In8IrCu3 in Pm-3m / HISS / bulk modulus B0: 76 GPa
Ni4Ta3 in I4/mmm / PET-OMat-S (machine-learned potential) / bulk modulus B0: 205 GPa